DFT results

Pd5InAs (P4/mmm, No. 123) by G₀W₀@HSE06 with spin-orbit coupling => G0W0 class margin 0.04 eV